First-principles data

We ran DFT (PBEsol) on the (112̄0) SrCu₂Se₂ surface (P3̄m1) (8.2 Å thick layer) and found that its surface energy γ is 0.5 J/m².